DFT results

## Mn2RuSi (F-43m)
r2SCAN results
remark: metallic, and in good metals electrons carry most of the heat
bulk-to-shear modulus ratio: 2.58
longitudinal sound velocity: 5.40 km s⁻¹
S-wave velocity V_S: 2.73 km s⁻¹
Debye sound velocity v_D: 3.06 km s⁻¹
Debye temperature: 390 K
lower limit of lattice thermal conductivity: 1.1 W/mK

## GdFeC2 (gadolinium iron carbide) (Amm2, no. 38)
r2SCAN results
Bader volume averaged over Gd sites: 15.9 Å³
Bader volume averaged over Fe sites: 12.6 Å³
Bader volume averaged over C sites: 11.3 Å³

## SrCoC (P21/c)
r2SCAN results
plasma energy: 1.31 eV
Fermi velocity v_F (rms): 2.98 ×10⁵ m/s
bulk resistivity × electron mean free path: 92.6 ×10⁻¹⁶ Ω m²
lowest plasma frequency ω_p: 0.67 eV
largest principal plasma frequency: 1.58 eV
resistivity–mean free path product along the best axis: 65.4 ×10⁻¹⁶ Ω m²

## KLiInF5 (potassium lithium indium fluoride) (C2/c, no. 15)
r2SCAN + spin-orbit coupling results
valence-band spin splitting: 0.00 meV
k-linear spin-splitting coefficient of the valence band: 0.00 eV Å
conduction-band spin splitting Δ_c: 0.00 meV
linear spin-splitting coefficient of the conduction band: 0.00 eV Å